Crystal & Symmetry & System & Functional & Remark & Result \\
\hline
Co & - & (111)-oriented film, approximately 8 Å thick, with Ag on the outermost Co sites & GGA-PBEsol & doubtful & work function φ 4.97 eV \\
WV & Pm-3m & - & r²SCAN & - & average DOS within approximately ±0.4 eV of the Fermi level 0.774 states/eV per atom; intraband plasma frequency ωp (isotropic average) 7.791 eV; ρ × λ (directional average) 5.666 10⁻¹⁶ Ω m² \\